First-principles data

Compound, Space group, System, Theory, Remark, Result
Si2(CN2)N2, Aea2, In substitutional on C (In(C)), HSE06 hybrid DFT, further charges may be stable, (+2/+1) defect level above the top of the valence band 0.95 eV; (+2/+1) defect level below the bottom of the conduction band 4.84 eV; (+1/0) defect level above the top of the valence band 1.39 eV; donor ionization energy (+1/0) 4.40 eV; acceptor ionization energy (0/-1) 1.91 eV; (0/-1) defect level below the bottom of the conduction band 3.88 eV
Sc6TeO12, R-3, interstitial H, HSE06 hybrid DFT, -, (+1/-1) defect level above the top of the valence band 3.82 eV; (+1/-1) defect level below the bottom of the conduction band 1.59 eV
m-ZrO2, -, complex of a Ta substitutional on Zr and a Sr substitutional on Zr (Ta(Zr)–Sr(Zr)), r2SCAN meta-GGA, the host may rearrange around Sr_Zr–Ta_Zr(+1), (+1/-1) defect level above the top of the valence band 0.32 eV
Sr2GeO4, Fddd, O vacancy defect (v(O)), r²SCAN with HSE06 band edges, further charges may be stable, (+2/0) defect level above the top of the valence band 2.48 eV; (+2/0) defect level below the bottom of the conduction band 2.75 eV